Calculated properties

1. monoclinic WTiSiGe3 in C2: r2SCAN+SOC (remark: doubtful: it includes the strain energy of another functional's geometry) ΔH_f -0.14 eV per atom
2. orthorhombic W2RuCuAl4 in Pmm2, neutral vacancy on the copper sublattice, supercell size: 32 atoms, reference: pure elements: PET-OMAD-S (machine-learned potential) E_f 1.27 eV
3. orthorhombic Ti6CrGa5(001) surface in Immm, 12.0 Å thick film: HSE06 hybrid DFT near-Fermi-level density of states (DOS, window half-width ≈ 0.2 eV) 0.757 states/eV per atom
4. tetragonal Ni9Si2Sb in P4/mmm: PBEsol+DMFT highest long-lived on-site d-electron moment in the paramagnetic (PM) phase 0.063 μ_B, largest instantaneous d-shell magnetic moment 1.009 μ_B